| Crystal | Theory | Remark | Result |
|---|---|---|---|
| a single Ru adatom on Cu(110) under 1.5% of biaxial tension | r²SCAN+rVV10 | not checked against measurements; the adatom is metastable, as it's lower once it enters or rearranges the surface | hopping barrier along the easiest diffusion direction 0.473 eV; E_a for hopping along the second-fastest diffusion direction 1.854 eV; adatom–surface atom exchange barrier, E_ex 0.439 eV |
| Cu/Cu(2 ML)/Ir(111) (single adatom, pseudomorphic film) | RPBE | not checked against measurements; the added element's arrangement is assumed | hopping barrier along the easiest diffusion direction 0.058 eV; adatom–surface atom exchange barrier, E_ex 0.786 eV |
| isolated ruthenium adatom on TiN(111) with NH groups filling all nitrogen sites of the next growth layer | r²SCAN+rVV10 | this method missed its lab check on barriers; the search for paths was incomplete; the adatom is metastable, as it's lower once it enters or rearranges the surface; it may sink or react before it hops; it has partly or wholly broken a bond of the surface; an idealized termination | hopping barrier along the easiest diffusion direction 1.567 eV |
| lone Cu adatom on two epitaxial Rh monolayers strained to the in-plane lattice of the underlying Ru(0001) | DFT (PBEsol) | not checked against measurements; the added element's arrangement is assumed | hopping barrier along the easiest diffusion direction 0.116 eV |
| single Mo adatom on Mo(110) with a 3:1 Mo:Si mixed surface layer | r²SCAN+rVV10 | not checked against measurements; the added element's arrangement is assumed | hopping barrier along the easiest diffusion direction 0.910 eV; adatom–surface atom exchange barrier, E_ex 0.853 eV |
| single Mo adatom on bare W-terminated WC(0001) | rev-vdW-DF2 | the same calculation in r2SCAN+rVV10 missed its lab check on barriers | hopping barrier along the easiest diffusion direction 0.467 eV |
| single Cl adatom on a WSe₂ monolayer | rev-vdW-DF2 | the same calculation in r2SCAN+rVV10 missed its lab check on barriers | hopping barrier along the easiest diffusion direction 0.053 eV |
| isolated Ir atom adsorbed on the clean α-Al₂O₃(0001) surface | r²SCAN+rVV10 | this method missed its lab check on barriers; assumes that the spin changes freely along the path | hopping barrier along the easiest diffusion direction 0.345 eV |
| single Al adatom on Al(111) with a 3:1 Al:Si mixed surface layer | r²SCAN+rVV10 | not checked against measurements; the added element's arrangement is assumed | hopping barrier along the easiest diffusion direction 0.302 eV; adatom–surface atom exchange barrier, E_ex 0.577 eV |
| a single Ru adatom on W(110) with Ru in a quarter of its top layer | r²SCAN+rVV10 | not checked against measurements; the added element's arrangement is assumed | hopping barrier along the easiest diffusion direction 1.006 eV |
| a single Ag adatom on Ta(110) | r²SCAN+rVV10 | this method missed its lab check on barriers | hopping barrier along the easiest diffusion direction 0.283 eV |
| a single N adatom on bare θ-TaN(0001), ending in Ta | rev-vdW-DF2 | the same calculation in r2SCAN+rVV10 missed its lab check on barriers; a lower route may have been missed | hopping barrier along the easiest diffusion direction 0.602 eV |
| single C adatom on a MoS₂ monolayer | DFT (PBEsol) | the same calculation in r2SCAN+rVV10 missed its lab check on barriers; the adatom is metastable, as it's lower once it enters or rearranges the surface; it may sink or react before it hops; assumes that the spin changes freely along the path | hopping barrier along the easiest diffusion direction 0.366 eV |
| single Au atom adsorbed on the pristine β-Si₃N₄(0001) surface | HSE06//r²SCAN+rVV10 | the same calculation in r2SCAN+rVV10 missed its lab check on barriers; the surface is metastable, as it has a lower form | hopping barrier along the easiest diffusion direction 1.542 eV |
| aluminum adatom on silver (111) | RPBE | the same calculation in r2SCAN+rVV10 missed its lab check on barriers | hopping barrier along the easiest diffusion direction 0.049 eV |
| a single Ru adatom on one layer of pseudomorphic Ru on Rh(111) | DFT (PBEsol) | not checked against measurements; functionals disagree on its spin; the added element's arrangement is assumed | hopping barrier along the easiest diffusion direction 0.500 eV |
| single Rh adatom on diamond(111), with one H on each top C atom | HSE06//r²SCAN+rVV10 | the same calculation in r2SCAN+rVV10 missed its lab check on barriers; it has partly or wholly broken a bond of the surface | hopping barrier along the easiest diffusion direction 1.095 eV |
| single ruthenium adatom on a bare InAs(110) surface | HSE06//r²SCAN+rVV10 | the same calculation in r2SCAN+rVV10 missed its lab check on barriers; the adatom is metastable, as it's lower once it enters or rearranges the surface; it may sink or react before it hops; functionals disagree on its spin | hopping barrier along the easiest diffusion direction 0.685 eV |